Formula; Space group; Case; Theory; Remark; Result
La2Cu6P3; #189; -; hybrid DFT (HSE06); -; D(E) averaged from about 0.4 eV below to about 0.4 eV above E_F 0.340 states/eV per atom
TeSO4; Ima2; (010) surface, 12.3 Å film; hybrid DFT (HSE06); -; electron affinity 3.81 eV
Ti4Co3Pd; #166; -; EAM (force field); -; "C44 26.20 GPa; Poisson's ratio from the Hill-averaged bulk and shear moduli 0.412; v_L (polycrystal) 5.034 km/s; speed of sound (shear waves, polycrystal) 1.950 km/s; Debye temperature from elastic constants 267.2 K"
MoVSeTe3; #12; isolated sheet, 3-layer stack; r2SCAN+rVV10; -; D(E) averaged from about 0.2 eV below to about 0.2 eV above E_F 0.623 states/eV per atom
(11-20)-oriented Ta2NbWC2 surface; #156; 9.3 Å thick; DFT (r2SCAN); -; D(E) averaged from about 0.2 eV below to about 0.2 eV above E_F 0.605 states/eV per atom
(0 0 1)-oriented NaPrO2 surface; #141; 5.4 Å thick; DFT-PBEsol; -; "mean nearest-neighbour distance 2.298 Å; extent of the slab's atomic coordinates along the surface normal 2.851 Å; minimum interatomic distance 2.239 Å"
Ti2InGa; #123; neutral interstitial O atom, 32-site supercell; BEEF-vdW; -; D(E) averaged from about 0.4 eV below to about 0.4 eV above E_F 0.753 states/eV per atom
(0 0 1)-oriented Ca4In2O surface; #141; 13.7 Å thick; DFT-PBEsol; -; computed bandgap 0.00 eV
Fe4Al3Si; #123; -; DFT-PBEsol; without LO-TO splitting; top zone-centre optical mode 375 cm-1
PtNi3GeSi3; #146; Al incorporated on the Ge sublattice, 1 of 4 replaced; rev-vdW-DF2; doubtful: the average over energy may be far from the value at the Fermi level itself, and can even change the other way; D(E) averaged from about 0.4 eV below to about 0.4 eV above E_F 0.386 states/eV per atom
Sc6IrSb2; #157; -; DFT (LDA); -; D(E) averaged from about 0.4 eV below to about 0.4 eV above E_F 1.144 states/eV per atom
(0 1 0)-oriented Li2NiO3 surface; #12; 12.6 Å thick; DFT (r2SCAN); -; highest spin magnetic moment among all atomic sites 1.871 μB
Cs8S2TeSe; C2/m; -; MACE-MPA-0 (machine-learned potential); -; "arithmetic mean of the Voigt and Reuss shear moduli 6.97 GPa; Young's modulus E in the Hill approximation 18.26 GPa; maximum phonon frequency at Γ (simulation cell) 117.4 cm-1; formation energy referenced to the R-3m phases of Cs4SSe and Cs4STe 0.945 meV per atom; Poisson's ratio from the Hill-averaged bulk and shear moduli 0.309; v_L (polycrystal) 2.631 km/s"
La2Pd2In; #127; neutral missing La atom, vs. pure elements, 30 atoms/cell; PET-MAD-S 1.6 (machine-learned potential); -; formation energy 3.42 eV
W3Mo; #123; neutral interstitial H atom, 32-site supercell; DFT (r2SCAN); -; largest displacement of a host atom 0.067 Å
(0 0 1)-oriented Y2Hf2N3 surface; #12; 5.5 Å thick; hybrid DFT (HSE06); -; work function 3.66 eV
HfSc2Pt2Ag3; #38; -; DFT (r2SCAN); -; "D(E) averaged from about 0.4 eV below to about 0.4 eV above E_F 0.541 states/eV per atom; arithmetic mean of the Voigt and Reuss shear moduli 48.49 GPa; Young's modulus E in the Hill approximation 127.7 GPa; formation energy referenced to the P-62m phases of Sc3Pt2Ag3 and Hf3Pt2Ag3 -5.051 meV per atom; Poisson's ratio from the Hill-averaged bulk and shear moduli 0.317; v_L (polycrystal) 4.091 km/s"
Sr4CaO5; #87; -; DFT (r2SCAN); -; mean atomic volume 16.5 Å³ per atom
HfNb2WN2; #99; -; SG4; -; D(E) averaged from about 0.4 eV below to about 0.4 eV above E_F 0.677 states/eV per atom
(1 0 0)-oriented TaRhNiCu surface; #119; 5.7 Å thick; DFT (r2SCAN); -; computed bandgap 0.00 eV
strontium yttrate; #63; Na incorporated on the Sr sublattice, 1 of 4 replaced; SCAN+rVV10; doubtful: it includes the strain energy of another functional's geometry; energy of substitution 4.89 eV
(1 0 0)-oriented NbSn2 surface; #139; 7.3 Å thick; HSEsol; -; work function 4.38 eV
Cu2GaAlS2Se2; #5; Cl incorporated on the S sublattice, 25% Cl doping; hybrid DFT (HSE06); -; "computed largest eigenvalue gap in the neighborhood of the Fermi level 0.664 eV; computed occupied-unoccupied gap 0.383 eV; net magnetic moment of the simulation cell (spin only) 0.998 μB; highest spin magnetic moment among all atomic sites 0.307 μB"
InGaAl2N4; #156; neutral missing In atom (site 2 of 2), 48-site supercell; DFT-PBEsol; doubtful: the moment doesn't fit the electron count, so bands are partly filled on this k-mesh; "net magnetic moment of the simulation cell (spin only) 2.88 μB; highest spin magnetic moment among all atomic sites 0.579 μB"